Computed values

monoclinic K2CaSnS4 [P2/m] / PBEsol / atomic volume: 24.6 Å^3/atom
trigonal YHf2N3 [P-3m1], [0001] axis strained uniaxially by -2% / HSE06 / atomic volume: 12.2 Å^3/atom
In2GaAlP4 [Amm2] / r2SCAN / atomic volume: 22.9 Å^3/atom
orthorhombic ZrNbW2N2 [Amm2] / r2SCAN / atomic volume: 13.5 Å^3/atom
orthorhombic Cu5Ga [Cmmm], biaxial ε∥ = +1%, (001) plane / PET-OMat-S (machine-learned potential) / atomic volume: 12.4 Å^3/atom
tetragonal YNiP2 [I-4m2] / optB88-vdW / atomic volume: 16.9 Å^3/atom
orthorhombic Cu2HgGeS2Te2 [Fmm2] / HSE06 / atomic volume: 24.4 Å^3/atom
tetragonal Zn5Cu4 [I4/mmm], P = 4 GPa / r2SCAN+D3(BJ) / atomic volume: 12.0 Å^3/atom